Simulation summary

Calculations on ilmenite-type ZnGeO3 [R-3] (+0.5% biaxial strain in the (10-10) plane) with PBE yield an average volume per atom of 10 Å3/atom.
With PBE+D3(BJ), we obtain for trigonal Ta3VSe8 (tantalum vanadium selenide) [P3m1] an average volume per atom of 21 Å3/atom.
With r2SCAN, we obtain for rhombohedral MgCdHfGeO6 [R3] an average volume per atom of 11 Å3/atom.
Calculations on tetragonal Na2TaNbO6 (sodium tantalum niobium oxide) [P4/m] with PBEsol yield an average volume per atom of 12 Å3/atom.